First-principles data

| formula | symmetry | theory | result |
|---|---|---|---|
| VPt6Ag | P4/mmm, #123 | r2SCAN | mean atoms-in-molecules (AIM) basin volume for V 8.9 Å^3; mean atoms-in-molecules (AIM) basin volume for Pt 16.4 Å^3; mean atoms-in-molecules (AIM) basin volume for Ag 13.6 Å^3 |
| Rb8Ni3O8 | C2/m, #12 | r²SCAN+U shifted to the HSE06 gap | calculated onset–gap separation (E_onset − E_gap) 0.01 eV; photon energy hν at the 10 per micron onset of direct absorption 2.74 eV; α at 589 nm (direct transitions only) 0.00 per μm; theoretical maximum power conversion efficiency of a 0.5 μm thick solar cell from direct absorption 4.5 % |
| Heusler Pd2HfAl | Fm-3m | r2SCAN | plasma frequency 4.91 eV; square root of the mean-square Fermi velocity 5.27 ×10⁵ m/s; figure of merit ρ0λ 11.1 ×10⁻¹⁶ Ω m² |
| MgRh2Zn8 | C2/m | r2SCAN | volume-normalised absorption cross-section of a small spherical particle in water over 400–700 nm 17 μm²/μm³; volume-normalised absorption cross-section of a small spherical particle in water over 700–1350 nm 4.3 μm²/μm³ |
| ScMgPdZn | F-43m, #216 | r2SCAN | density of states at the Fermi level 0.52 per eV per atom |
| Ba2EuNbO6 | Fm-3m | r²SCAN shifted to the HSE06 gap | static index of refraction (electronic only) 1.96; ion-clamped dielectric constant 3.85; optical constant n at 589 nm 2.00; Abbe no. 36; photon energy hν at the 1 per micron onset of direct absorption 3.92 eV; calculated onset–gap separation (E_onset − E_gap) 0.17 eV |
| Sc3N2S | P6_3/mmc, #194 | r2SCAN | N-site Vzz 0.28 ×10²¹ V/m²; asymmetry parameter of the electric field gradient at N 0.00; magnitude of CQ(N) 0.138 MHz; maximum nitrogen nuclear quadrupole resonance (NQR) frequency 0.103 MHz; S-site Vzz 3.53 ×10²¹ V/m²; asymmetry parameter of the electric field gradient at S 0.00 |
| (H3O)(H2)Cl·2H2O | Cc, #9 | HSE06 | calculated direct band gap 7.73 eV; calculated SOC-corrected band gap 7.60 eV |